First-principles data

HSE06 hybrid DFT gives Bi2O6S (space group C2/c) a theoretical direct band gap of 4.33 eV.